crystal & space group & case & functional & remark & result \\
\hline
(100)-oriented orthorhombic Sn$_{3}$Mg$_{4}$ surface & Immm & 8.1 Å thick film & HSEsol & - & average DOS within approximately ±0.2 eV of the Fermi level 0.379 states/eV per atom \\
(101)-oriented monoclinic In$_{4}$Mg$_{4}$Ba$_{5}$ surface & C2/m & 14.1 Å thick film & r²SCAN+SOC & - & average DOS within approximately ±0.2 eV of the Fermi level 0.825 states/eV per atom \\
Y2Pt6Si & R-3m & (0001) surface, 17.3 Å film & r²SCAN+SOC & - & average DOS within approximately ±0.2 eV of the Fermi level 0.289 states/eV per atom \\
cubic ZnAuGe & F-43m & - & HSE06 hybrid DFT & - & average DOS within approximately ±0.2 eV of the Fermi level 0.253 states/eV per atom; average Fermi velocity 12.15 10⁵ m/s \\
(110)-oriented monoclinic Nb$_{3}$Ta$_{8}$ surface & C2/m & 4.4 Å thick film & r2SCAN meta-GGA & - & average DOS within approximately ±0.2 eV of the Fermi level 1.148 states/eV per atom \\
TiTl$_{2}$LiCl$_{6}$ & - & (10-10) slab, ≈12-Å-thick layer, indices in the ordered crystal's lattice basis & DFT (PBEsol) & - & average DOS within approximately ±0.2 eV of the Fermi level 0.611 states/eV per atom; spin polarization P close to the Fermi level 99.99 %; max. atomic spin moment m$_{s}$ 0.801 μB \\
(100)-oriented monoclinic Sn$_{2}$NiCu$_{2}$Au surface & C2/m & 6.5 Å thick film & r²SCAN+rVV10 & doubtful & average DOS within approximately ±0.2 eV of the Fermi level 0.585 states/eV per atom \\
(010)-oriented orthorhombic Rh$_{2}$CaB$_{2}$ surface & Fddd & 9.2 Å thick film & HSE06 hybrid DFT & - & average DOS within approximately ±0.2 eV of the Fermi level 0.281 states/eV per atom \\
CuAgYLa & - & (110) slab, approximately 8 Å thick, with Zn on the outermost Ag sites & r2SCAN meta-GGA & - & average DOS within approximately ±0.2 eV of the Fermi level 0.923 states/eV per atom \\
NbRhCoGa & F-43m & (110) surface, 4.3 Å film & HSE06 hybrid DFT & - & average DOS within approximately ±0.2 eV of the Fermi level 0.299 states/eV per atom; spin polarization P close to the Fermi level 10.25 %; max. atomic spin moment m$_{s}$ 1.602 μB \\
(010)-oriented orthorhombic TiCuGe surface & Pnma & 9.5 Å thick film & DFT (PBEsol) & - & average DOS within approximately ±0.2 eV of the Fermi level 0.729 states/eV per atom \\
TaNb8 & I4/mmm & (100) surface, 4.9 Å film & DFT (PBEsol) & doubtful & average DOS within approximately ±0.2 eV of the Fermi level 0.793 states/eV per atom \\
(0001)-oriented hexagonal Ga$_{2}$Au$_{2}$Sb surface & P6$_{3}$/mmc & 6.4 Å thick film & r2SCAN meta-GGA & - & average DOS within approximately ±0.2 eV of the Fermi level 0.363 states/eV per atom \\
hexagonal NiZrGe & P6$_{3}$mc & - & HSE06 hybrid DFT & - & average DOS within approximately ±0.2 eV of the Fermi level 0.207 states/eV per atom \\
trigonal NiTeS & P3m1 & - & HSE06+D3(BJ) & - & average DOS within approximately ±0.2 eV of the Fermi level 0.310 states/eV per atom; average Fermi velocity 5.986 10⁵ m/s \\
(100)-oriented tetragonal Al$_{2}$AuZr$_{2}$ surface & P4/mbm & 13.1 Å thick film & DFT (PBEsol) & - & average DOS within approximately ±0.2 eV of the Fermi level 0.619 states/eV per atom \\
tetragonal ScMg$_{4}$Ca$_{3}$ & P4/mmm & - & r²SCAN+D3(BJ) & - & average DOS within approximately ±0.2 eV of the Fermi level 0.836 states/eV per atom \\
Y3IrNi2Al3 & P-62m & (10-10) surface, 18.1 Å film & r2SCAN meta-GGA & - & average DOS within approximately ±0.2 eV of the Fermi level 0.819 states/eV per atom \\
(001)-oriented monoclinic Nb$_{8}$TaTi$_{2}$ surface & C2/m & 12.3 Å thick film & HISS & - & average DOS within approximately ±0.2 eV of the Fermi level 0.980 states/eV per atom \\
CuHfSi$_{2}$ & - & (100) slab, film thickness ~7 Å & HSE06 hybrid DFT & - & average DOS within approximately ±0.2 eV of the Fermi level 0.423 states/eV per atom \\
monoclinic CuCo$_{6}$ & C2/m & - & r2SCAN meta-GGA & - & average DOS within approximately ±0.2 eV of the Fermi level 0.670 states/eV per atom; spin polarization P close to the Fermi level -60.41 %; Voigt–Reuss–Hill shear modulus 94.05 GPa; VRH-averaged elastic modulus E 244.8 GPa; max. atomic spin moment m$_{s}$ 1.926 μB; ν (Hill average) 0.301 \\
(101)-oriented tetragonal GaCuZr$_{4}$ surface & P4/mcc & 6.1 Å thick film & r2SCAN meta-GGA & - & average DOS within approximately ±0.2 eV of the Fermi level 1.180 states/eV per atom \\
(100)-oriented tetragonal ZrPdAs$_{2}$ surface & P4/nmm & 3.9 Å thick film & optB88-vdW & doubtful & average DOS within approximately ±0.2 eV of the Fermi level 0.371 states/eV per atom \\
(10-11)-oriented rhombohedral Sn$_{4}$AgAu$_{2}$ surface & R-3m & 3.9 Å thick film & r2SCAN meta-GGA & - & average DOS within approximately ±0.2 eV of the Fermi level 0.509 states/eV per atom \\